{"compound": "IrGaS", "space_group": "Pmn21", "method": "SOGGA", "lowest optical phonon at the zone centre (negative if imaginary) [cm⁻¹]": 95.47}
{"compound": "Zn2Hg2SeTe3", "space_group": "P3m1", "method": "LDA", "lowest optical phonon at the zone centre (negative if imaginary) [cm⁻¹]": 20.86}
{"compound": "hexagonal MgLaSn", "space_group": "P63/mmc", "method": "HSE06", "lowest optical phonon at the zone centre (negative if imaginary) [cm⁻¹]": 62.87}
{"compound": "Zn5S4Se", "space_group": "Cm", "method": "r2SCAN", "lowest optical phonon at the zone centre (negative if imaginary) [cm⁻¹]": 69.61}
{"compound": "trigonal TiMo3S2Se6", "space_group": "P3m1", "method": "rVV10", "lowest optical phonon at the zone centre (negative if imaginary) [cm⁻¹]": 15.43}
{"compound": "stannite Cu2ZnSiTe4", "space_group": "I-42m", "system": "at 1.5 GPa", "method": "HSE06", "lowest optical phonon at the zone centre (negative if imaginary) [cm⁻¹]": 53.54}
{"compound": "InGaB2Sb4", "space_group": "Amm2", "method": "PBEsol", "lowest optical phonon at the zone centre (negative if imaginary) [cm⁻¹]": 16.75}
{"compound": "trigonal RaCd2Sb2", "space_group": "P-3m1", "method": "r2SCAN", "lowest optical phonon at the zone centre (negative if imaginary) [cm⁻¹]": 40.02}
{"compound": "monoclinic CuNi5B6", "space_group": "Cm", "method": "PBEsol", "lowest optical phonon at the zone centre (negative if imaginary) [cm⁻¹]": 156.7}
{"compound": "Y4LiZn", "space_group": "P4/mmm", "method": "HSE06", "lowest optical phonon at the zone centre (negative if imaginary) [cm⁻¹]": 65.91}
{"compound": "triclinic GaClBr2", "space_group": "P1", "system": "on the lattice of InClBr2", "method": "r²SCAN+D3(BJ)", "lowest optical phonon at the zone centre (negative if imaginary) [cm⁻¹]": 56.14}
{"compound": "Ti3RhCo2", "space_group": "P4/mmm", "method": "PET-OMat-S (machine-learned potential)", "lowest optical phonon at the zone centre (negative if imaginary) [cm⁻¹]": 89.90}
{"compound": "rhombohedral FeCo4", "space_group": "R-3m", "method": "PET-OMat-S (machine-learned potential)", "lowest optical phonon at the zone centre (negative if imaginary) [cm⁻¹]": 72.83}
{"compound": "Sr4N2HI", "space_group": "R-3m", "system": "on the lattice of Ba4N2HI", "method": "PBE0+SOC", "lowest optical phonon at the zone centre (negative if imaginary) [cm⁻¹]": 22.18}
{"compound": "monoclinic Ca2ZnCd3Ga2Al2", "space_group": "C2", "system": "+2.25% shear strain between [001] and [010]", "method": "SevenNet-0 (machine-learned potential)", "lowest optical phonon at the zone centre (negative if imaginary) [cm⁻¹]": 33.92}
{"compound": "hexagonal La2Ni2GeAs", "space_group": "P-6m2", "method": "PBEsol", "lowest optical phonon at the zone centre (negative if imaginary) [cm⁻¹]": 77.70, "resistivity from phonons at 300 K (in the basal plane) [μΩ cm]": 42.73, "resistivity from phonons at 300 K (along c) [μΩ cm]": 446.3, "electron-phonon coupling constant λ": 0.408, "electrons' mean free path at 300 K [nm]": 4.120}
{"compound": "orthorhombic GaScIn2N4", "space_group": "Cmmm", "method": "MACE-MPA-0 (machine-learned potential)", "lowest optical phonon at the zone centre (negative if imaginary) [cm⁻¹]": -53.65}
{"compound": "rhombohedral ZnB2SiO6", "space_group": "R-3", "method": "PBEsol", "lowest optical phonon at the zone centre (negative if imaginary) [cm⁻¹]": 178.1, "mean electronic relative permittivity": 3.547, "long-wavelength refractive index (mean over directions)": 1.883, "birefringence (extraordinary less ordinary index)": -0.100}
{"compound": "monoclinic InAl2GaBAs5", "space_group": "Cm", "system": "+3% biaxial strain in the (001) plane, other dimensions held", "method": "r2SCAN", "lowest optical phonon at the zone centre (negative if imaginary) [cm⁻¹]": 60.11}
{"compound": "tetragonal MgPd4Zn2Ga", "space_group": "P4/mmm", "method": "HSE06", "lowest optical phonon at the zone centre (negative if imaginary) [cm⁻¹]": 92.91}
{"compound": "rhombohedral Sr2LaNbO6", "space_group": "R-3", "method": "r2SCAN", "lowest optical phonon at the zone centre (negative if imaginary) [cm⁻¹]": 63.80, "mean electronic relative permittivity": 4.280, "long-wavelength refractive index (mean over directions)": 2.069, "birefringence (extraordinary less ordinary index)": -0.018}
{"compound": "tetragonal TiPd2", "space_group": "I4/mmm", "system": "+1% uniaxial strain along [100]", "method": "HSE06", "lowest optical phonon at the zone centre (negative if imaginary) [cm⁻¹]": 136.6}
{"compound": "monoclinic Sc6Sn2SiTe3", "space_group": "C2/m", "system": "at 1 GPa", "method": "PET-OMAD-S (machine-learned potential)", "lowest optical phonon at the zone centre (negative if imaginary) [cm⁻¹]": 63.29}
{"compound": "MoNi2", "space_group": "Fd-3m", "method": "EAM (force field)", "lowest optical phonon at the zone centre (negative if imaginary) [cm⁻¹]": 64.58}
{"compound": "cubic CaCu4Cd", "space_group": "F-43m", "system": "on the lattice of CaCu4In", "method": "HSE06", "lowest optical phonon at the zone centre (negative if imaginary) [cm⁻¹]": 90.98}
{"compound": "BeCd2Zn3Te6", "space_group": "P3m1", "method": "r2SCAN", "lowest optical phonon at the zone centre (negative if imaginary) [cm⁻¹]": 21.91}
{"compound": "tetragonal Sr5SSe4", "space_group": "I4/mmm", "system": "at 1 GPa", "method": "r2SCAN", "lowest optical phonon at the zone centre (negative if imaginary) [cm⁻¹]": 43.98, "mean electronic relative permittivity": 4.648, "long-wavelength refractive index (mean over directions)": 2.156, "birefringence (extraordinary less ordinary index)": -0.002}
{"compound": "hexagonal Ti2HfC", "space_group": "P63/mmc", "method": "PBEsol", "lowest optical phonon at the zone centre (negative if imaginary) [cm⁻¹]": 28.56, "resistivity from phonons at 300 K (in the basal plane) [μΩ cm]": 34.33, "resistivity from phonons at 300 K (along c) [μΩ cm]": 66.31, "electron-phonon coupling constant λ": 0.414, "electrons' mean free path at 300 K [nm]": 5.027}
{"compound": "MnS2", "space_group": "R-3m", "system": "+3.6% biaxial strain in the (0001) plane", "method": "r²SCAN+rVV10", "lowest optical phonon at the zone centre (negative if imaginary) [cm⁻¹]": 252.1}
{"compound": "rhombohedral Pb2TeI2", "space_group": "R-3m", "method": "LDA", "lowest optical phonon at the zone centre (negative if imaginary) [cm⁻¹]": 42.24}
{"compound": "cubic NiGe", "space_group": "P213", "method": "HSE06", "lowest optical phonon at the zone centre (negative if imaginary) [cm⁻¹]": 79.02}
{"compound": "Sc4In2AlN7", "space_group": "R3m", "method": "PET-MAD-S 1.6+D3(BJ) (machine-learned potential)", "lowest optical phonon at the zone centre (negative if imaginary) [cm⁻¹]": 76.44, "mean lattice thermal conductivity at 300 K [W/(m K)]": 8.790, "lattice thermal conductivity across the c axis at 300 K [W/(m K)]": 9.667, "lattice thermal conductivity along the c axis at 300 K [W/(m K)]": 7.037, "mean lattice thermal conductivity at 300 K with a single isotope of each element [W/(m K)]": 8.796}